Computed values

Formula & Symmetry & Functional & Result \\
\hline
NbPt2Cu & Pmmn & r2SCAN & unscreened Drude plasma frequency ħω_p 4.06 eV; lowest principal unscreened plasma frequency 3.78 eV; energy of the lowest-lying plasmon 13.44 eV; α_s (opaque sample) 44 %; visible light transmittance of a 10 nm film 15 %; spectral extent of optical hyperbolicity 0.00 eV \\
Ac₃LaN₄ & Cmmm, No. 65 & r2SCAN & Fermi-level density of states 0.032 per eV per atom \\
VHSe₂ & R3m, No. 160 & r²SCAN+rVV10 shifted to the HSE06 gap & computed absorption onset relative to the band gap 0.96 eV; E_onset (direct absorption, α = 10/μm) 2.46 eV; α_dir(589 nm) 0.00 per μm; maximum theoretical PV efficiency for a 0.5-micrometer-thick absorber (direct absorption only) 7.8 % \\
Bi₈Au₃Ni & R3̄, No. 148 & r²SCAN+rVV10 & lightness in the CIE L*a*b* color space 87; a* coordinate in CIELAB color space -1; colour coordinate b* 2; chroma in the CIE L*a*b* colour space 2 \\
Ti5PtZn2 & I4/mmm & r2SCAN & real part of the dielectric function at 633 nm -3.3; imaginary dielectric function ε_2(633 nm) 17 \\
K₃MnCO₇P & P2₁/m, No. 11 & r²SCAN+U & NN C–O separation 1.28 Å; NN P–O separation 1.54 Å; NN Mn–O separation 2.08 Å; NN K–O separation 2.68 Å \\
BaNaB₅O₉ & P2₁/c, No. 14 & r²SCAN + spin-orbit coupling & hole-band spin splitting 0.00 meV; valence-band spin-splitting coefficient α 0.00 eV Å; conduction-band spin splitting Δ_c 0.00 meV; spin-splitting parameter α of the conduction band 0.00 eV Å \\
AgCrO4 & P21/c & r2SCAN & n(Ag 4d) per atom summed over filled states 9.3; barycentre of the filled part of the Ag 4d band referenced to the valence band edge E_v -2.82 eV; n(Cr 3d) per atom summed over filled states 3.9; barycentre of the filled part of the Cr 3d band referenced to the valence band edge E_v -4.13 eV; n(O 2p) per atom summed over filled states 4.7; barycentre of the filled part of the O 2p band referenced to the valence band edge E_v -2.91 eV \\